compound	case	theory	remark	result
Al(acac)Cl adsorbed on Al/Ir-terminated IrAl(110)	acac: acetylacetonate	rev-vdW-DF2	-	r_max(C–O), adsorbate-internal bonds 1.46 angstrom; Al-Cl bond length of the adsorbed species 2.12 angstrom
one B atom replacing one Si atom 2.5 Å under the Si-terminated (112) face of WSi2 in its tetragonal form	-	r2SCAN+rVV10 on rescaled rev-vdW-DF2 geometries	the same calculation in rev-vdW-DF2 missed its lab check on pure metals	substitution energy E_sub with BH3 gas minus 3/2 H2 as the B reservoir and solid Si as the Si reservoir 0.02 eV; E_seg (vs. equivalent site 4.4 Å deep, negative when this site is preferred) -0.70 eV